Calculations on SrSn [Pnma] with r2SCAN yield an electric field gradient V<sub>zz</sub> at Sr of 3.05 ×10²¹ V/m², a η<sub>Q</sub>(Sr) of 0.30, a modulus of the strontium nuclear quadrupole coupling e²Qq/h of 22.5 MHz, a max. NQR freq. (Sr) of 3.72 MHz, an electric field gradient V<sub>zz</sub> at Sn of -19.0 ×10²¹ V/m² and a η<sub>Q</sub>(Sn) of 0.49.
Calculations on ZrNi<sub>5</sub>P [P4/mmm, tetragonal] with r2SCAN yield a mean imaginary part of the interband dielectric function from 800 to 2500 nm of 35.
With r2SCAN, we obtain for Ba<sub>4</sub>Bi<sub>3</sub>MnO<sub>12</sub> [Im-3m, cubic] a shear modulus of 76.1 GPa, an E-modulus of 191 GPa, a Poisson's ratio of 0.26, a ρ of 7.71 g/cc, a hydrostatic bulk modulus of 131 GPa and an A^U of 0.06.
Calculations on Rb2BaCdAs2 [Pmc21] with r2SCAN+rVV10 yield an electron density-of-states effective mass of 0.15 m₀, a conduction band effective density of states N<sub>c</sub> at room temperature of 1.4e+18 cm^-3, an E<sub>CB2</sub> − E<sub>CB1</sub> of 1.32 eV, a hole effective mass m<sub>h</sub>* of 1.2 m₀, a hole density-of-states effective mass of 1.7 m₀ and an effective valence band density of states (300 K) of 5.4e+19 cm^-3.
With r2SCAN, we obtain for Ca2Ni4AlSi3 [P-4m2] (remark: metallic, and in good metals electrons carry most of the heat) a Pugh ratio (K/G) of 2.28, a longitudinal wave velocity of 6.30 km/s, a transverse sound velocity of 3.32 km/s, an average sound speed v<sub>avg</sub> of 3.71 km/s, a T<sub>Debye</sub> of 445 K and a minimum phonon thermal conductivity of 1.2 W/(m·K).
Calculations on Mg<sub>4</sub>Rh<sub>2</sub>In<sub>5</sub> [P2/m, monoclinic] with r2SCAN yield a calculated VBM–CBM gap of 0.00 eV.
In experiments on Hf3N4 (phase not stated), the bulk modulus is 227 GPa. Calculations on Hf3N4 [Fd-3m] with r2SCAN yield a dE_g/dP of -7.7 meV/GPa, a calculated slope of E<sub>g</sub> versus the natural logarithm of volume of 1.78 eV, a calculated logarithmic volume derivative of the minimum direct bandgap of 1.60 eV and a hydrostatic bulk modulus of 230 GPa.
Calculations on NiRh3In4 [I4/mmm] with r2SCAN yield an electric field gradient V<sub>zz</sub> at Ni of 0.32 ×10²¹ V/m², a η<sub>Q</sub>(Ni) of 0.00, a modulus of the nickel nuclear quadrupole coupling e²Qq/h of 1.27 MHz, a max. NQR freq. (Ni) of 0.634 MHz, an electric field gradient V<sub>zz</sub> at In of -2.26 ×10²¹ V/m² and a η<sub>Q</sub>(In) of 0.11.
Calculations on UAg3I2Cl6 [C2/m] with r2SCAN+U shifted to the HSE06 gap yield a RI at 589 nm (vibration direction 31° from a) of 2.29, a refractive index n<sub>b</sub> at 589 nm of 2.59 and a principal refractive index at 589 nm (axis inclined 38° to c) of 2.79.
With r2SCAN, we obtain for LaCoCuAl<sub>5</sub> [Imm2, orthorhombic] a La 5d orbital occupancy per atom of 2.2, a centroid of the occupied La 5d PDOS (E<sub>F</sub> = 0) of -2.40 eV, a La 4f orbital occupancy per atom of 0.2, a centroid of the occupied La 4f PDOS (E<sub>F</sub> = 0) of -1.48 eV, a Co 3d orbital occupancy per atom of 8.1 and a centroid of the occupied Co 3d PDOS (E<sub>F</sub> = 0) of -1.66 eV.
With r2SCAN, we obtain for Nb2AuB2 [Cmmm] a density of electronic states at ε<sub>F</sub> of 0.35 per eV per atom.
Calculations on Ca3Zn2Sb4 [C2/m] with r2SCAN+rVV10 yield a mean imaginary part of the interband dielectric function from 800 to 2500 nm of 3.0.
With r2SCAN, we obtain for Ca<sub>2</sub>PdCu<sub>3</sub>Sn<sub>4</sub> [P-4m2, tetragonal] a volume of 21.4 Å³/atom.
Calculations on CaU2Si2O10(OH)2·5H2O [P21] with r2SCAN yield a Si 3p orbital occupancy per atom of 0.9, a barycentre of the filled part of the Si 3p band referenced to the valence band edge E<sub>v</sub> of -4.01 eV, an O 2p orbital occupancy per atom of 4.9 and a barycentre of the filled part of the O 2p band referenced to the valence band edge E<sub>v</sub> of -2.79 eV.
Calculations on Y<sub>2</sub>Zn<sub>5</sub>Al [Cmcm, orthorhombic] with r2SCAN yield a density of electronic states at ε<sub>F</sub> of 0.52 per eV per atom.
Calculations on Hf2NbSb [P4/mmm] with r2SCAN yield a volume of 20.6 Å³/atom.